tungsten disilicide (space group I4/mmm), Cd_i diffusion by r²SCAN => magnetic moment of Cd in the lowest-energy state 0 μB, relaxation volume Ω_rel of the lowest-energy state 26.7 Å³, shortest Cd-Si distance in the lowest-energy state 2.51 Å, shortest Cd-W distance in the lowest-energy state 2.70 Å